Calculated properties

ZnNiVTi3 (Imm2, no. 44) was studied in r2SCAN+rVV10 (remark: doubtful: the cell and its end members may not have kept one structure), where its ΔH_mix relative to Ti4NiZn (P4/mmm) and V4NiZn (P4/mmm) equals 52.65 meV atom⁻¹.